Q: What does r²SCAN give for Be5Pd2Rh4 in I4/mmm?
A: The density is 9.15 g/cm³, the energy above competing phases is 21 meV/atom, the cohesive energy is 5.04 eV/atom and the states at Fermi level is 0.46 per eV per atom.

Q: What does r²SCAN give for Hf2TaO5N in P21/c?
A: The density is 10.33 g/cm³, the energy above competing phases is 28 meV/atom and the cohesive energy is 7.64 eV/atom.

Q: What does r²SCAN give for Au5Nb7Pd14Pt in Cm?
A: The density is 12.81 g/cm³, the energy above competing phases is 69 meV/atom, the cohesive energy is 4.98 eV/atom and the states at Fermi level is 0.59 per eV per atom.

Q: What does GGA-PBEsol give for KNa2O4Sb in P2/c?
A: The density is 4.20 g/cm³ and the energy above competing phases is -3 meV/atom.

In the lab, AgIn5S8 (spinel, Fd-3m) shows a density of 4.85 g/cm³ (experimental, not X-ray).
Q: What does r²SCAN give for AgIn5S8 in F-43m?
A: The density is 4.84 g/cm³, the energy above competing phases is -13 meV/atom and the cohesive energy is 3.47 eV/atom.

Q: What does r²SCAN give for PPdRh in Pnma?
A: The density is 9.64 g/cm³, the energy above competing phases is -14 meV/atom, the cohesive energy is 5.01 eV/atom and the states at Fermi level is 0.18 per eV per atom.

Task: estimate the r²SCAN+U+rVV10 result for Cu9O10 in P-1.
Answer: density 6.46 g/cm³ and energy above competing phases 65 meV/atom

Q: What does r²SCAN give for Mg3Mn4O16ScTi4 in P2/m?
A: The density is 4.17 g/cm³ and the cohesive energy is 6.00 eV/atom.

Q: What does r²SCAN0 give for Al7F24Pt in P-1?
A: The density is 4.04 g/cm³ and the energy above competing phases is 29 meV/atom.

Q: What does r²SCAN give for N14O6Si17 in P21?
A: The density is 2.76 g/cm³, the energy above competing phases is 32 meV/atom and the cohesive energy is 5.98 eV/atom.

Task: estimate the r²SCAN result for ordered GeTe0.4S1.6 in I-4.
Answer: density 3.62 g/cm³ and cohesive energy 3.47 eV/atom

Q: What does r²SCAN+U+rVV10 give for PbCu2O3 in C2/m?
A: The density is 7.36 g/cm³.

Q: What does r²SCAN give for Ti8CdB14Sb in P3m1?
A: The density is 5.30 g/cm³, the energy above competing phases is 48 meV/atom, the cohesive energy is 6.30 eV/atom and the states at Fermi level is 0.24 per eV per atom.

Task: estimate the r²SCAN result for N2SiTi4 in Cmcm.
Answer: density 4.86 g/cm³, energy above competing phases 49 meV/atom, cohesive energy 6.14 eV/atom and states at Fermi level 0.51 per eV per atom

In the lab, CoPSe (Pbca) shows a density of 6.39 g/cm³ (pararammelsbergite type, 298 K, X-ray density).
Task: estimate the r²SCAN+rVV10 result for CoPSe in Pbca.
Answer: density 6.42 g/cm³, energy above competing phases 35 meV/atom and cohesive energy 4.22 eV/atom

Task: estimate the r²SCAN result for B8N24NaSr23 in P4/mmm.
Answer: density 4.18 g/cm³, energy above competing phases 27 meV/atom, cohesive energy 4.76 eV/atom and states at Fermi level 0.09 per eV per atom

Q: What does r²SCAN+rVV10 give for Br12Ge3Sc2 in P-31m?
A: The density is 4.17 g/cm³, the energy above competing phases is 12 meV/atom and the cohesive energy is 3.46 eV/atom.

Task: estimate the r²SCAN+rVV10 result for As2Cu2Th in P-3m1.
Answer: density 8.64 g/cm³, energy above competing phases 29 meV/atom and cohesive energy 4.88 eV/atom

Q: What does r²SCAN give for B8BiHf4Ta2Tl in C2/c?
A: The density is 11.37 g/cm³, the energy above competing phases is 67 meV/atom, the cohesive energy is 6.74 eV/atom and the states at Fermi level is 0.26 per eV per atom.

Q: What does r²SCAN+rVV10 give for Ba2CaI2O2 in I4/mmm?
A: The density is 5.32 g/cm³, the energy above competing phases is 70 meV/atom and the cohesive energy is 4.84 eV/atom.

When Ir3Si4 (Rh3Si4 type, Pnma) is measured, the density is 11.36 g/cm³ (powder, X-ray density).
Task: estimate the GGA-PBEsol result for Ir3Si4 in I4122.
Answer: density 11.06 g/cm³, energy above competing phases 127 meV/atom and states at Fermi level 0.56 per eV per atom

Task: estimate the r²SCAN result for Al2BeO6Si in Pmna.
Answer: density 3.65 g/cm³, energy above competing phases 52 meV/atom and cohesive energy 6.39 eV/atom

Task: estimate the r²SCAN result for NiPt2 in P-3m1.
Answer: density 17.59 g/cm³, cohesive energy 5.47 eV/atom and states at Fermi level 0.485 per eV per atom

Q: What does r²SCAN give for ordered CaHg1.5Cd0.5O3 in P-3m1?
A: The density is 7.26 g/cm³, the energy above competing phases is 1 meV/atom and the cohesive energy is 3.54 eV/atom.

Task: estimate the r²SCAN result for BBe4C3GeNSi2 in R3m.
Answer: density 3.49 g/cm³, energy above competing phases 165 meV/atom and cohesive energy 5.45 eV/atom

Task: estimate the r²SCAN+U result for NiO24Ti11 in Pmmm.
Answer: density 4.34 g/cm³ and energy above competing phases 44 meV/atom

Q: What does r²SCAN give for Li2MgHfZrN4 in P2/c?
A: The density is 6.34 g/cm³, the energy above competing phases is 13 meV/atom and the cohesive energy is 5.47 eV/atom.

Task: estimate the r²SCAN result for Mg2Pt5 in Ibam.
Answer: density 14.94 g/cm³, energy above competing phases 170 meV/atom, cohesive energy 5.04 eV/atom and states at Fermi level 0.65 per eV per atom

Q: What does r²SCAN give for Co2MnFeS4 in I-4?
A: The density is 3.92 g/cm³, the energy above competing phases is 26 meV/atom and the cohesive energy is 4.29 eV/atom.

Task: estimate the r²SCAN result for Ca2GeO6Ti in P21/c.
Answer: density 4.59 g/cm³, energy above competing phases 13 meV/atom and cohesive energy 5.96 eV/atom

Q: What does r²SCAN give for SnClF3 in I41/a?
A: The density is 3.69 g/cm³ and the cohesive energy is 3.66 eV/atom.

Q: What does r²SCAN+rVV10 give for CaMgTe2 in Pnma?
A: The density is 4.57 g/cm³, the energy above competing phases is 43 meV/atom and the cohesive energy is 3.69 eV/atom.